{"formula": "tetragonal Sc5SiTe4", "sg": "I4/m", "xc": "PBEsol", "remark": "without LO-TO splitting", "highest Γ-point phonon frequency [cm⁻¹]": 367}
{"formula": "trigonal TiVN", "sg": "P3m1", "xc": "PET-OMat-S (machine-learned potential)", "remark": "without LO-TO splitting", "highest Γ-point phonon frequency [cm⁻¹]": 577}
{"formula": "tetragonal Ti4Ag3", "sg": "I4/mmm", "xc": "EAM (force field)", "remark": "without LO-TO splitting", "highest Γ-point phonon frequency [cm⁻¹]": 256}
{"formula": "trigonal Co2Pd3Ni", "sg": "P3m1", "xc": "EAM (force field)", "remark": "without LO-TO splitting", "highest Γ-point phonon frequency [cm⁻¹]": 294}
{"formula": "tetragonal Co2Ni", "sg": "I4/mmm", "xc": "MEAM (force field)", "remark": "without LO-TO splitting", "highest Γ-point phonon frequency [cm⁻¹]": 280}
{"formula": "tetragonal Ta5Rh", "sg": "P4/mmm", "xc": "PBEsol", "remark": "without LO-TO splitting", "highest Γ-point phonon frequency [cm⁻¹]": 187}
{"formula": "tetragonal IrNiO4", "sg": "I41md", "xc": "PBEsol", "remark": "without LO-TO splitting", "highest Γ-point phonon frequency [cm⁻¹]": 792}
{"formula": "rhombohedral Ba2CuZn", "sg": "R3m", "xc": "PBEsol", "remark": "without LO-TO splitting", "highest Γ-point phonon frequency [cm⁻¹]": 150}
{"formula": "orthorhombic CdNiF4", "sg": "Cmmm", "xc": "PBEsol", "remark": "without LO-TO splitting", "highest Γ-point phonon frequency [cm⁻¹]": 488}
{"formula": "trigonal Pb2CdSe2Te", "sg": "P-3m1", "xc": "MACE-MPA-0 (machine-learned potential)", "remark": "without LO-TO splitting", "highest Γ-point phonon frequency [cm⁻¹]": 159}
{"formula": "ZrRuIn", "sg": "Cmcm", "xc": "PET-OMat-S (machine-learned potential)", "remark": "without LO-TO splitting", "highest Γ-point phonon frequency [cm⁻¹]": 190}
{"formula": "monoclinic ordered In0.5Ga0.5S0.75Se0.25", "sg": "Cm", "xc": "rev-vdW-DF2", "remark": "without LO-TO splitting", "highest Γ-point phonon frequency [cm⁻¹]": 320}
{"formula": "monoclinic La2Fe2P2N", "sg": "C2/m", "xc": "PET-OMat-S (machine-learned potential)", "remark": "without LO-TO splitting", "highest Γ-point phonon frequency [cm⁻¹]": 690}
{"formula": "hexagonal HfPdIn", "sg": "P-62m", "xc": "PBEsol", "remark": "without LO-TO splitting", "highest Γ-point phonon frequency [cm⁻¹]": 206}
{"formula": "AlGeP", "sg": "P3m1", "xc": "PET-OMAD-S+D3(BJ) (machine-learned potential)", "remark": "without LO-TO splitting", "highest Γ-point phonon frequency [cm⁻¹]": 445}
{"formula": "rhombohedral SrZrPI", "sg": "R3m", "xc": "PET-OMat-S (machine-learned potential)", "remark": "without LO-TO splitting", "highest Γ-point phonon frequency [cm⁻¹]": 311}